| Compound | Space group | Functional | Result |
|---|---|---|---|
| DyCr2Ge2 | I4/mmm | DFT-r2SCAN | unscreened Drude ħω_p 3.18 eV; unscreened plasma energy (minimum over polarisation directions) 2.77 eV; energy of the lowest-lying plasmon 16.54 eV; solar absorptance αs (opaque) 52 %; daylight transmission at 10 nm thickness 23 %; spectral extent of optical hyperbolicity 0.00 eV |
| DyMn2Si2 | I4/mmm | DFT-r2SCAN | unscreened Drude ħω_p 3.33 eV; unscreened plasma energy (minimum over polarisation directions) 3.18 eV; energy of the lowest-lying plasmon 17.23 eV; solar absorptance αs (opaque) 48 %; daylight transmission at 10 nm thickness 28 %; spectral extent of optical hyperbolicity 0.00 eV |
| YPd4As2 | P42/mnm | DFT-r2SCAN | unscreened Drude ħω_p 3.71 eV; unscreened plasma energy (minimum over polarisation directions) 3.02 eV; energy of the lowest-lying plasmon 15.36 eV; plasmonic quality factor −ε1/ε2 at 633 nm 0.38; solar absorptance αs (opaque) 40 %; daylight transmission at 10 nm thickness 35 % |
| AgInGa4 | C2/m | DFT-r2SCAN | unscreened Drude ħω_p 6.41 eV; unscreened plasma energy (minimum over polarisation directions) 5.37 eV; energy of the lowest-lying plasmon 12.72 eV; plasmonic quality factor −ε1/ε2 at 633 nm 1.2; solar absorptance αs (opaque) 16 %; daylight transmission at 10 nm thickness 11 % |
| ZrNiH3 | Cmcm | DFT-r2SCAN | unscreened Drude ħω_p 3.98 eV; unscreened plasma energy (minimum over polarisation directions) 3.46 eV; energy of the lowest-lying plasmon 19.44 eV; solar absorptance αs (opaque) 53 %; daylight transmission at 10 nm thickness 34 %; spectral extent of optical hyperbolicity 0.00 eV |
| Pd2CuAu4 | C2/m | DFT-r2SCAN | unscreened Drude ħω_p 6.41 eV; unscreened plasma energy (minimum over polarisation directions) 5.69 eV; plasmonic quality factor −ε1/ε2 at 633 nm 0.52; solar absorptance αs (opaque) 33 %; daylight transmission at 10 nm thickness 31 %; spectral extent of optical hyperbolicity 0.00 eV |
| Sc2BiAs | P63/mmc | DFT-r2SCAN | unscreened Drude ħω_p 2.68 eV; unscreened plasma energy (minimum over polarisation directions) 2.13 eV; energy of the lowest-lying plasmon 16.25 eV; solar absorptance αs (opaque) 56 %; daylight transmission at 10 nm thickness 27 %; spectral extent of optical hyperbolicity 0.00 eV |
| TaWMoCr | F-43m | DFT-r2SCAN | unscreened Drude ħω_p 6.36 eV; energy of the lowest-lying plasmon 15.69 eV; solar absorptance αs (opaque) 37 %; daylight transmission at 10 nm thickness 17 %; mean imaginary dielectric constant ε₂ due to interband transitions at wavelengths of 800 to 2500 nm 38 |
| Yb2Pd3Ga9 | C2/c | DFT-r2SCAN | unscreened Drude ħω_p 2.83 eV; unscreened plasma energy (minimum over polarisation directions) 2.64 eV; energy of the lowest-lying plasmon 14.59 eV; solar absorptance αs (opaque) 38 %; daylight transmission at 10 nm thickness 12 %; spectral extent of optical hyperbolicity 0.00 eV |
| TiGeSb | P4/nmm | DFT-r2SCAN | unscreened Drude ħω_p 4.06 eV; unscreened plasma energy (minimum over polarisation directions) 2.34 eV; energy of the lowest-lying plasmon 17.79 eV; solar absorptance αs (opaque) 48 %; daylight transmission at 10 nm thickness 15 %; spectral extent of optical hyperbolicity 0.00 eV |
| Ti2MnIr2ZnAl2 | P-4m2 | DFT-r2SCAN | unscreened Drude ħω_p 2.90 eV; unscreened plasma energy (minimum over polarisation directions) 2.40 eV; energy of the lowest-lying plasmon 18.87 eV; solar absorptance αs (opaque) 49 %; daylight transmission at 10 nm thickness 15 %; spectral extent of optical hyperbolicity 0.00 eV |
| Zr2Pd4Al3 | C2/m | DFT-r2SCAN | unscreened Drude ħω_p 3.08 eV; unscreened plasma energy (minimum over polarisation directions) 2.87 eV; energy of the lowest-lying plasmon 14.32 eV; solar absorptance αs (opaque) 47 %; daylight transmission at 10 nm thickness 32 %; spectral extent of optical hyperbolicity 0.00 eV |
| SrPd5 | P6/mmm | DFT-r2SCAN | unscreened Drude ħω_p 4.65 eV; unscreened plasma energy (minimum over polarisation directions) 4.27 eV; energy of the lowest-lying plasmon 7.56 eV; plasmonic quality factor −ε1/ε2 at 633 nm 0.50; solar absorptance αs (opaque) 35 %; daylight transmission at 10 nm thickness 27 % |
| Ti6IrN4 | Cmcm | DFT-r2SCAN | unscreened Drude ħω_p 3.28 eV; unscreened plasma energy (minimum over polarisation directions) 2.66 eV; energy of the lowest-lying plasmon 11.95 eV; plasmonic quality factor −ε1/ε2 at 633 nm 0.05; solar absorptance αs (opaque) 41 %; daylight transmission at 10 nm thickness 24 % |
| Yb3Pd2Ga9 | Immm | DFT-r2SCAN | unscreened Drude ħω_p 2.90 eV; unscreened plasma energy (minimum over polarisation directions) 2.62 eV; energy of the lowest-lying plasmon 14.30 eV; solar absorptance αs (opaque) 41 %; daylight transmission at 10 nm thickness 16 %; spectral extent of optical hyperbolicity 0.00 eV |
| Y2Pt2Ga | C2/c | DFT-r2SCAN | unscreened Drude ħω_p 3.09 eV; unscreened plasma energy (minimum over polarisation directions) 2.47 eV; energy of the lowest-lying plasmon 12.97 eV; plasmonic quality factor −ε1/ε2 at 633 nm 0.29; solar absorptance αs (opaque) 42 %; daylight transmission at 10 nm thickness 33 % |